Simulation summary

r2SCAN+rVV10 predicts that one NH3 molecule in organosilicate glass (SiCOH) with CH2 as a quarter of its bridges (modelled as Si32C16O48H32) (at one cell's bottleneck, in a ring of 9 Si, 3 C and 6 O atoms, centred 2.07 Å from the nearest atom of the undisturbed glass, closest contact H to O 1.94 Å) (remark: not checked against measurements; the glass is a bond-switching model) has an energy barrier for permeation from the gas phase to the highest saddle point on the most favourable path through the glass of 0.27 eV, an energy barrier for diffusion along the easiest path through the glass (highest point minus lowest-energy site) of 0.75 eV and a ZPE correction to the permeation barrier of 0.09 eV.

PBE0-D3(BJ)//ωB97X-D3(BJ) gives the gas-phase dissociation SnMe(OMe)2 → SnMe(OMe) + OCH3 (remark: not checked against measurements) a BDE at 0 K of 1.73 eV.

DFT (r2SCAN) predicts that an O atom (bonded to 4 In; to 4 In and 1 Ga without the defect; 2.98 Å from the defect) at interstitial H (charge -1; as a hydroxyl; nearest metals Zn at 2.6 Å, In at 2.7 Å, In at 2.8 Å, In at 3.0 Å and Ga at 3.2 Å) in amorphous multicomponent oxide with In, Ga and Zn cations in a mole ratio of 2:2:1 (remark: not checked against measurements; a learned potential made the glass; metals trap two of the electrons, and in HSE06 such forms are almost never as stable as charge +1; includes a lasting rearrangement of the glass; without the cell's charged background, about 0.2 eV higher per unit of positive charge; with the core hole its sign may differ) has an initial-state oxygen 1s core-electron binding energy minus its mean value in the film without defects of -0.54 eV and a change in the atom's initial-state O 1s binding energy on introducing the defect of -0.74 eV.

CCSD(T)//ωB97X-D3(BJ) predicts that the gas-phase ion-pair formation e⁻ + Au(C2H4) → Au⁻ + C2H4⁺ + e⁻ (remark: not checked against measurements) has a thermochemical threshold at 0 K of 8.70 eV.

r2SCAN+rVV10 gives a surface Cu atom (bonded to O, and to Cl of the adsorbate; 0.7 Å below the adsorbate-free surface's top heavy atom; one of 3 alike) beside the adsorbed product of the step HfCl4 → HfCl3* + Cl* on bare Cu2O(111) (coverage 0.81 per nm²) (remark: another termination may be more stable; the surface is metastable, as it has a lower form; the product may have lower forms) a r(Cu-O) of 1.85 Å and a length of the Cu-Cl bond to the adsorbed species of 2.07 Å.

ωB97M-V//r2SCAN+rVV10 gives an inhibitor layer of FC6H4NH2 (bound by FC6H4NH2 + OH* → C6H5NF* + H2O) on a-SiO2 (4.1 OH/nm²) (slab cell with a surface area of 1.45 nm²) (remark: r2SCAN+rVV10 missed its lab check on layers' densities and losses; one patch of a glass that a learned potential made; the full layer is unfavourable at 200 °C and 100 Pa; the slab has a lower form; this layer may not form) a reaction energy per additional molecule on increasing the coverage from 2.8 to 3.4 nm⁻² of 0.19 eV and a reaction energy per additional molecule on increasing the coverage from 3.4 to 4.1 nm⁻² of 0.68 eV.

rev-vdW-DF2//r2SCAN+rVV10 predicts that the reaction Hacac → C5H7O2* + H* (by C-H scission; Hacac = acetylacetone (enol)) on bare Mo(110) (1.12 nm² cell) (remark: not checked against measurements) has a reaction energy before product desorption, relative to the separated reactants, with the surface annealed of -3.11 eV.

rev-vdW-DF2 on r2SCAN+rVV10 geometries gives Ta adatom on free-standing 1L 1H-WS2 with one top-face S atom exchanged for O (remark: the same calculation in r2SCAN+rVV10 missed its lab check) a transition-state energy relative to the isolated atom, for passage through the sheet of -0.57 eV and a ΔETS for passing through the sheet (ref. adatom on pristine sheet) of 1.67 eV.

r2SCAN+rVV10 gives a T-phase (P42/nmc) ZrO2 (101) film with 5 layers of metal ions and vacuum on both sides (indexing cell 3.6 Å × 3.6 Å × 5.2 Å, NH3 uptake of 1 per 45 Å² per side) (remark: not checked against measurements; sensitive to the arrangement of H; the k-mesh can miss a band edge) a χ (bulk CBM, two-surface average) of 1.56 eV.

r2SCAN+rVV10 predicts that 6.25% Si-substituted polar orthorhombic HfO2 (Pca21) with layer-by-layer dopant filling of adjacent cation planes normal to b (unstressed Hf30Si2O64 supercell, single-domain, long axis labelled 1, positive 3 along the polarization relative to the fluorite parent phase) (remark: not checked against measurements; linear only in small strains) has a d33,f with in-plane substrate clamping, along c of -5.61 pm/V.

transition-state theory with Eckart tunneling on ωB97M-V//ωB97X-D3(BJ) gives the abstraction reaction SiCl(CH3)3 + SiH3 → Si(CH3)3 + SiH3Cl in the gas phase a high-pressure-limit log₁₀(reaction efficiency per collision) at 100 °C of -17.6, a high-pressure-limit log₁₀(reaction efficiency per collision) at 200 °C of -14.8, a high-pressure-limit log₁₀(reaction efficiency per collision) at 300 °C of -12.9 and a high-pressure-limit log₁₀(reaction efficiency per collision) at 400 °C of -11.6.

LAK + Boltzmann transport with a constant mean free path gives Bi2Ta3S6 (P6_3/mcm, #193) (DFT-r2SCAN optimised crystal structure) (remark: not checked against measurements) an orbital contribution to the transverse MR ratio (3-axis avg., B·λ = 100 T·nm) of 1.4 %, an orbital contribution to the transverse MR ratio (3-axis avg., B·λ = 1000 T·nm) of 25 %, a relative resistivity change from orbital motion in a longitudinal magnetic field, averaged over three axes at Bℓ = 100 T nm of 0.16 % and a relative resistivity change from orbital motion in a longitudinal magnetic field, averaged over three axes at Bℓ = 1000 T nm of 2.6 %.